Computed values

Within r2SCAN meta-GGA, YSc2Au6 [C2/m] is found to have a total DOS at the Fermi energy calculated with SOC of 0.43 per eV per atom.
Within r²SCAN+rVV10, MgBiAgTe₃ [No. 11] is found to have a total DOS at the Fermi energy calculated with SOC of 0.06 per eV per atom.
Within r2SCAN meta-GGA, Cu₂Pt₇Sr₃ [No. 166] is found to have a total DOS at the Fermi energy calculated with SOC of 0.50 per eV per atom.
Pt₂RhY₅ [No. 55] was studied in r2SCAN meta-GGA, where its total DOS at the Fermi energy calculated with SOC equals 0.76 per eV per atom and its E_coh (SOC) equals 5.42 eV/atom.